Simulation summary

r2SCAN predicts that In substituting for Ge in GeSiC2 (P-4m2) (1 in 8) has a calculated maximum gap around the Fermi energy of 1.640 eV and a calculated E_gap (HOMO-LUMO) of 0.000 eV.
PBE predicts that a neutral Nb vacancy in NbMoN2 (P-6m2) (36-atom cell, from the pure elements) (remark: doubtful: it includes the strain energy of another functional's geometry) has an E_form of 0.08 eV.
PBEsol gives zinc-blende CdS(110) (F-43m) (10.3 Å thick film) an average nearest-neighbor distance of 2.483 Å, an extent of the slab's atomic coordinates along the surface normal of 8.553 Å and a minimum distance between any two atoms of 2.449 Å.
PBE gives the point defect Sb_Ge (next to 1 Ge and 3 Si) in trigonal Ge3Si3C2 (P3m1) (1 in every 12 substituted) an energy of substitution of 1.21 eV.
PBE gives tetragonal TaNbTe8 (P422) a formation enthalpy of -0.29 eV/atom.
MACE-MPA-0 (machine-learned potential) predicts that monoclinic Ca4SnPbO8 (P2/m) has a formation enthalpy of -2.47 eV/atom.
LDA gives SiGeO4 (P21) a calculated smallest direct gap of 4.304 eV.
SCAN predicts that rhombohedral AlInSc2O6 (R3) (remark: doubtful: it includes the strain energy of another functional's geometry) has an alloy formation enthalpy from the R32 parent compounds InScO3 and AlScO3 of -7.086 meV/atom.